Simulation summary

Calculations on the gas-phase dissociation GeCpMe3⁻ (in loosely held pieces) → GeCpMe2⁻ + CH3 with ωB97M-V//ωB97X-D3(BJ) (remark: not checked against measurements; the ion is at best metastable) yield a D(0 K) of 1.11 eV.
Calculations on an O atom (in C6MoO6; bonded to C, and to 2 Ta of the surface; one of 2 alike) of reacted Mo(CO)6 (split into C5MoO5 (on Ta) and CO (on Ta)) on bare θ-TaN(0001), ending in Ta (surface coverage 1.12 nm⁻²) with RPBE ΔSCF on r²SCAN+rVV10 geometries (remark: its lab check passed, but had no case like this; the surface is metastable, as it has a lower form; other products may be lower) yield an O 1s binding energy (referenced to the Fermi level, calibrated to one measured line) of 531.76 eV.